DFT results

| Compound | Symmetry | Case | lab value | Functional | Remark | Result |
|---|---|---|---|---|---|---|
| Ag$_{2}$SnSe$_{3}$ (010) surface | Cmc2$_{1}$ | 3.7 Å thick film | bulk Ag2SnSe3 (phase not stated): band gap = 0.81 eV (293 K, photoelectric gap, photoconductivity) | DFT-LDA | - | computed band gap 0.92 eV |
| LaPt6Ge3Si | P-6m2 | neutral Pt vacancy (4-fold site), 33-atom cell, from the pure elements | - | r²SCAN | - | ΔE$_{f}$ 0.99 eV |
| kesterite CZTS | - | neutral tin vacancy (VSn), relative to the pure elements, supercell of 32 atoms | - | GGA-PBEsol | - | ΔE$_{f}$ 3.30 eV |
| silver gallium telluride (AgGaTe$_{2}$) | R3m | (11$\bar{2}$0) face, 6.7 Å thick film | - | r²SCAN | - | E$_{vac}$ − E$_{CBM}$ 4.58 eV |
| gallium selenide (GaSe) | - | substitutional tellurium impurity at the selenium site (TeSe) (site 1 of 3) in a sheet, 1 in every 18 substituted | - | BLYP+D3(BJ) | doubtful: it includes the strain energy of another functional's geometry | substitutional energy 0.57 eV |
| O8PdPtTc2 | No. 2 | - | - | r²SCAN | - | mean interatomic distance between platinum and its 6 nearest neighbouring atoms 2.032 Å |
| Sc3Cu2Ga3 | Cmcm | Ge substituting for Ga (10-fold site), 1 in 18 | - | HSE | doubtful: it includes the strain energy of another functional's geometry | substitutional energy -0.37 eV |
| Zr$_{3}$HfTi$_{2}$Pd$_{6}$ | Cmmm | - | - | PET-MAD-S 1.6 (machine-learned potential) | - | E$_{form}$ -0.57 eV/atom |
| hexagonal yttrium oxide | P$\bar{3}$m1 | substitutional erbium impurity at the yttrium site (ErY), 1 in every 12 substituted | - | r²SCAN | doubtful | substitutional energy 0.63 eV |
| Ir$_{2}$Ni | - | (001) slab, around 12 Å thick, {110} surface in the parent cubic setting, substitutional Rh on the outermost Ir sites | - | rev-vdW-DF2 | - | density of states within about 0.2 eV of the Fermi energy 1.513 states/eV per atom |
| MgHgI$_{2}$ (11$\bar{2}$0) surface | R$\bar{3}$m | 12.3 Å thick film | - | GGA-PBEsol | - | E$_{vac}$ − E$_{CBM}$ 3.57 eV |
| TiCuAl4 | I4/mmm | - | - | GGA-PBEsol | - | density of states within about 0.4 eV of the Fermi energy 0.822 states/eV per atom; G$_{H}$ 43.73 GPa; isotropic Young's modulus in the Voigt–Reuss–Hill (VRH) scheme 111.4 GPa; C$_{11}$ 99.82 GPa; C$_{12}$ 73.84 GPa; C$_{13}$ 54.47 GPa |
| SnPt2O6 | - | sheet | - | r²SCAN | - | E$_{vac}$ − E$_{CBM}$ 5.18 eV |
| Sc$_{7}$Ge$_{2}$Te$_{2}$ | Imm2 | neutral native germanium interstitial (Ge$_{i}$), relative to the pure elements, supercell of 33 atoms | - | vdW-DF3-opt2 | doubtful: it includes the strain energy of another functional's geometry | ΔE$_{f}$ -0.37 eV |
| Y$_{4}$N$_{2}$STe$_{2}$ | C2/m | neutral hydrogen interstitial (H$_{i}$), relative to the pure elements, supercell of 27 atoms | - | r²SCAN | - | ΔE$_{f}$ 0.35 eV |
| In2Te3 | R-3c | (10-11) surface, 9.2 Å film | - | vdW-DF | - | E$_{vac}$ − E$_{CBM}$ 4.87 eV |
| TaNbCAs | P$\bar{6}$m2 | substitutional gallium impurity at the arsenic site (GaAs) (next to 6 Nb), 1 in every 8 substituted | - | r²SCAN | - | density of states within about 0.4 eV of the Fermi energy 0.303 states/eV per atom |
| TiIrCuAl | F-43m | neutral Cu vacancy, 32-atom cell, from the pure elements | - | rev-vdW-DF2 | doubtful: it includes the strain energy of another functional's geometry | ΔE$_{f}$ 0.32 eV |
| NaAuGe | Imm2 | neutral gold vacancy (VAu), relative to the pure elements, supercell of 24 atoms | - | HSE | doubtful: it includes the strain energy of another functional's geometry | ΔE$_{f}$ 1.30 eV |
| NiAs-type aluminum arsenide | - | substitutional sulfur impurity at the arsenic site (SAs), doped with 16.7% sulfur | - | N12 | - | density of states within about 0.4 eV of the Fermi energy 0.163 states/eV per atom |
| Li6AsBi | Amm2 | - | - | GGA-PBEsol | - | atomic volume 18.1 A^3/atom |
| Ti2CuAl | Pmmm | neutral Ti-on-Cu antisite, 32-atom cell | - | r²SCAN | - | density of states within about 0.4 eV of the Fermi energy 0.899 states/eV per atom |
| AgAl | Fmm2 | Cu substituting for Ag (site 2 of 4), 1 in 12 | - | GGA-PBEsol | doubtful: it relaxed to a cell whose proportions differ from the given one's by over 8% | substitutional energy 0.00 eV |
| Cd$_{2}$HgTe$_{3}$ (010) surface | Cc | 13.8 Å thick film | - | HSE | - | computed direct band gap 1.567 eV |
| NbNi$_{5}$ | F$\bar{4}$3m | substitutional molybdenum impurity at the niobium site (MoNb), 1 in every 4 substituted | - | SG4 | - | substitutional energy 1.23 eV |
| Ir3Rh15Al16Ga2 | C2/m | far pair | - | r²SCAN | - | density of states within about 0.4 eV of the Fermi energy 0.331 states/eV per atom; E(pair) − E(isolated defects) 0.004 eV |
| WCrB (100) surface | Immm | 9.1 Å thick film | - | HISS | - | density of states within about 0.2 eV of the Fermi energy 0.316 states/eV per atom |
| CaLaN4 | C2 | - | - | r²SCAN | - | length of lattice vector a 6.503 Å; lattice constant b 4.056 Å; cell length c 6.517 Å |
| Cs2KRhCl6 | Fm-3m | (110) surface, 7.4 Å film | - | r²SCAN | - | ionisation energy 5.58 eV |
| In$_{2}$Al$_{5}$GaB$_{2}$P$_{10}$ | Cm | - | - | GGA-PBEsol | - | mass per unit volume 3.245 g/cm³; average nearest-neighbor distance 2.267 Å; length of lattice vector a 31.52 Å; lattice constant b 3.800 Å; cell length c 6.559 Å; conventional unit cell angle β 94.07 ° |
| Pt$_{3}$PdTe$_{8}$ | C2/m | substitutional phosphorus impurity at the tellurium site (PTe) (site 1 of 3), 1 in every 24 substituted | - | GGA-PBEsol | - | density of states within about 0.4 eV of the Fermi energy 0.392 states/eV per atom |
| HfAuAg | - | (110) slab, thickness ≈ 8 Å, Cu substituted for the outermost Ag | - | HISS | - | computed band gap 0.00 eV |